Computed values

Calculations on a (010) surface slab of KLi₂Sb (ca. 14 Å thick, in the ordered crystal's own setting) with GW (G0W0@PBE) yield a calculated band gap of 2.01 eV.